First-principles data

DFT-LDA predicts that orthorhombic Sn₂SiGeO₈ (Immm) (remark: doubtful: it includes the strain energy of another functional's geometry) has an energy of mixing from SnGeO4 and SnSiO4 in the Cmmm structure of 3.184 meV/atom.